Relaxed structures from a DFT study of SiH2CH3 adsorbed on Si-terminated NiSi2(111) precovered with 15.6 Si per nm²

They can include metastable forms and reference structures, such as a clean host or a free molecule. Learned potentials proposed many of the starting structures, and made any amorphous part.

A slab (CH5Ni36Si91), relaxed in rev-vdW-DF2 with the first 54 atoms held:
133
Lattice="11.5344 0 0 -5.7672 9.9891 0 0 0 30" pbc="T T F"
Si 0 2.22 6
Si 3.845 2.22 6
Si 7.69 2.22 6
Si -1.922 5.55 6
Si 1.922 5.55 6
Si 5.767 5.55 6
Si -3.845 8.879 6
Si 0 8.879 6
Si 3.845 8.879 6
Ni 1.922 1.11 6.785
Ni 5.767 1.11 6.785
Ni 9.612 1.11 6.785
Ni 0 4.44 6.785
Ni 3.845 4.44 6.785
Ni 7.69 4.44 6.785
Ni -1.922 7.769 6.785
Ni 1.922 7.769 6.785
Ni 5.767 7.769 6.785
Si 0 0 7.57
Si 3.845 0 7.57
Si 7.69 0 7.57
Si -1.922 3.33 7.57
Si 1.922 3.33 7.57
Si 5.767 3.33 7.57
Si -3.845 6.659 7.57
Si 0 6.659 7.57
Si 3.845 6.659 7.57
Si 1.922 1.11 9.139
Si 5.767 1.11 9.139
Si 9.612 1.11 9.139
Si 0 4.44 9.139
Si 3.845 4.44 9.139
Si 7.69 4.44 9.139
Si -1.922 7.769 9.139
Si 1.922 7.769 9.139
Si 5.767 7.769 9.139
Ni 0 0 9.924
Ni 3.845 0 9.924
Ni 7.69 0 9.924
Ni -1.922 3.33 9.924
Ni 1.922 3.33 9.924
Ni 5.767 3.33 9.924
Ni -3.845 6.659 9.924
Ni 0 6.659 9.924
Ni 3.845 6.659 9.924
Si 0 2.22 10.709
Si 3.845 2.22 10.709
Si 7.69 2.22 10.709
Si -1.922 5.55 10.709
Si 1.922 5.55 10.709
Si 5.767 5.55 10.709
Si -3.845 8.879 10.709
Si 0 8.879 10.709
Si 3.845 8.879 10.709
Si -1.89 3.311 12.281
Si 1.947 3.316 12.287
Si 5.782 3.31 12.278
Si -3.82 6.657 12.279
Si 0.04 6.654 12.262
Si 3.857 6.653 12.26
Si -5.742 9.975 12.286
Si -1.896 9.974 12.287
Si 1.948 9.958 12.262
Ni 5.762 5.552 13.05
Ni 0.02 2.208 13.097
Ni 3.874 2.204 13.095
Ni 7.711 2.168 13.057
Ni 1.948 5.55 13.06
Ni -1.867 5.557 13.056
Ni -3.817 8.862 13.095
Ni 0.04 8.857 13.061
Ni 3.857 8.858 13.059
Si 7.712 4.426 13.653
Si 1.948 1.096 13.896
Si 5.788 1.069 13.876
Si 9.642 1.07 13.869
Si 0.05 4.434 13.868
Si 3.849 4.432 13.865
Si -1.876 7.773 13.874
Si 1.951 7.753 13.9
Si 5.776 7.769 13.864
Si 7.729 2.147 15.402
Si 1.965 5.544 15.416
Si 5.77 5.547 15.394
Si -1.839 5.552 15.401
Si 0.059 8.847 15.42
Si 3.871 8.847 15.416
Si 0.033 2.201 15.459
Si 3.897 2.2 15.459
Si -3.801 8.846 15.458
Ni 7.737 4.412 15.877
Ni 9.656 1.054 16.244
Ni 0.071 4.43 16.242
Ni 3.862 4.426 16.239
Ni 5.788 7.762 16.236
Ni 1.967 1.085 16.266
Ni 5.811 1.051 16.255
Ni 1.971 7.743 16.292
Ni -1.849 7.762 16.252
Si 5.908 3.36 16.764
Si 9.565 3.358 16.763
Si 7.735 6.524 16.757
Si 1.965 3.301 17.014
Si 0.042 6.631 17.026
Si 3.898 6.63 17.023
Si -5.721 9.967 17.014
Si -1.884 9.967 17.022
Si 1.969 9.968 17.03
Si 5.781 1.002 18.707
Si 9.629 1.008 18.694
Si 1.934 1.104 18.687
Si 0.098 4.476 18.691
Si 3.768 4.479 18.691
Si -1.823 7.81 18.703
Si 1.941 7.764 18.699
Si 5.697 7.815 18.689
Si 5.828 3.348 19.097
Si 9.579 3.35 19.099
Si 7.704 6.591 19.087
Si 1.938 3.316 19.7
Si 0.057 6.668 19.695
Si 3.833 6.668 19.69
Si 1.945 9.941 19.704
Si -5.746 9.981 19.698
Si -1.911 9.98 19.718
Si 7.699 4.431 20.055
Si 7.79 4.499 22.403
H -1.3 4.969 22.57
H -2.238 6.48 22.563
H 7.816 3.091 22.907
H 6.539 5.158 22.892
C -2.215 5.449 22.946
H -2.156 5.491 24.044

A slab (CH5Ni36Si91), relaxed in rev-vdW-DF2 with the first 54 atoms held:
133
Lattice="11.5344 0 0 -5.7672 9.9891 0 0 0 30" pbc="T T F"
Si 0 2.22 6
Si 3.845 2.22 6
Si 7.69 2.22 6
Si -1.922 5.55 6
Si 1.922 5.55 6
Si 5.767 5.55 6
Si -3.845 8.879 6
Si 0 8.879 6
Si 3.845 8.879 6
Ni 1.922 1.11 6.785
Ni 5.767 1.11 6.785
Ni 9.612 1.11 6.785
Ni 0 4.44 6.785
Ni 3.845 4.44 6.785
Ni 7.69 4.44 6.785
Ni -1.922 7.769 6.785
Ni 1.922 7.769 6.785
Ni 5.767 7.769 6.785
Si 0 0 7.57
Si 3.845 0 7.57
Si 7.69 0 7.57
Si -1.922 3.33 7.57
Si 1.922 3.33 7.57
Si 5.767 3.33 7.57
Si -3.845 6.659 7.57
Si 0 6.659 7.57
Si 3.845 6.659 7.57
Si 1.922 1.11 9.139
Si 5.767 1.11 9.139
Si 9.612 1.11 9.139
Si 0 4.44 9.139
Si 3.845 4.44 9.139
Si 7.69 4.44 9.139
Si -1.922 7.769 9.139
Si 1.922 7.769 9.139
Si 5.767 7.769 9.139
Ni 0 0 9.924
Ni 3.845 0 9.924
Ni 7.69 0 9.924
Ni -1.922 3.33 9.924
Ni 1.922 3.33 9.924
Ni 5.767 3.33 9.924
Ni -3.845 6.659 9.924
Ni 0 6.659 9.924
Ni 3.845 6.659 9.924
Si 0 2.22 10.709
Si 3.845 2.22 10.709
Si 7.69 2.22 10.709
Si -1.922 5.55 10.709
Si 1.922 5.55 10.709
Si 5.767 5.55 10.709
Si -3.845 8.879 10.709
Si 0 8.879 10.709
Si 3.845 8.879 10.709
Si -1.908 3.309 12.279
Si 1.955 3.311 12.281
Si 5.792 3.315 12.287
Si -3.833 6.652 12.26
Si 0.025 6.656 12.279
Si 3.885 6.653 12.262
Si -5.742 9.957 12.262
Si -1.898 9.975 12.287
Si 1.948 9.974 12.287
Ni -1.927 5.552 13.049
Ni 0.022 2.167 13.057
Ni 3.864 2.208 13.097
Ni 7.719 2.204 13.095
Ni 5.792 5.55 13.06
Ni 1.978 5.556 13.057
Ni -3.833 8.857 13.06
Ni 0.028 8.862 13.095
Ni 3.884 8.856 13.061
Si 0.023 4.426 13.653
Si 1.952 1.07 13.87
Si 5.792 1.095 13.896
Si 9.633 1.068 13.875
Si 3.894 4.433 13.87
Si 7.694 4.432 13.863
Si -1.914 7.769 13.863
Si 1.969 7.772 13.875
Si 5.795 7.753 13.9
Si 0.04 2.146 15.401
Si -1.919 5.547 15.393
Si 5.808 5.543 15.416
Si 2.006 5.551 15.402
Si -3.819 8.846 15.416
Si 3.903 8.845 15.419
Si 3.877 2.201 15.46
Si 7.74 2.198 15.458
Si 0.044 8.845 15.458
Ni 0.048 4.412 15.877
Ni 1.966 1.053 16.245
Ni 3.915 4.43 16.245
Ni 7.706 4.425 16.235
Ni -1.902 7.761 16.236
Ni 9.656 1.05 16.252
Ni 5.811 1.085 16.266
Ni 5.814 7.742 16.292
Ni 1.996 7.76 16.253
Si -1.783 3.358 16.757
Si 1.873 3.358 16.768
Si 0.045 6.523 16.759
Si 5.811 3.301 17.014
Si -3.792 6.629 17.02
Si 3.886 6.63 17.03
Si -5.722 9.967 17.029
Si -1.876 9.966 17.014
Si 1.961 9.966 17.021
Si 1.941 1.003 18.695
Si 9.627 1.002 18.704
Si 5.78 1.102 18.687
Si 3.946 4.475 18.695
Si 7.616 4.477 18.688
Si -1.992 7.813 18.688
Si 2.022 7.808 18.705
Si 5.779 7.761 18.7
Si 1.897 3.344 19.106
Si -1.854 3.35 19.087
Si 0.015 6.589 19.09
Si 5.788 3.314 19.7
Si 3.898 6.664 19.704
Si 7.675 6.667 19.683
Si 5.789 9.939 19.703
Si -1.9 9.978 19.7
Si 1.936 9.98 19.715
Si 0.018 4.428 20.055
Si -0.076 4.461 22.404
H -2.545 4.762 22.582
H -1.713 6.334 22.596
H -0.01 3.046 22.884
H 1.13 5.191 22.905
C -1.664 5.298 22.963
H -1.722 5.32 24.061
